Calculated properties

With r2SCAN+rVV10, we obtain for Sc3SbTe2 (Immm) an incompressibility of 69 GPa. With r²SCAN, we obtain for Nd3Rh7Sb4 (C2/m) an incompressibility of 133 GPa.